First-principles data

Task: estimate the DFT-PBE result for ordered AlP0.8As0.2 in #160.
Answer: electron effective mass 0.33 m_0

Task: estimate the DFT-PBEsol result for Sc2InGaO6 in R3 (+1.2% uniaxial strain along [11-20]).
Answer: electron effective mass 0.38 m_0